* ordered Mg0.5Cd0.5S in #160, +1.5% biaxial strain in the (10-10) plane: HSE06@PBE calculated VBM–CBM gap 2.76 eV
* HgS3Se2Zn4 in #8, +1% biaxial strain in the (0001) plane: DFT-PBEsol maximum first-shell bond length around zinc 2.444 Å, lattice strain Δd/d0 of the (0001) planes -0.680 %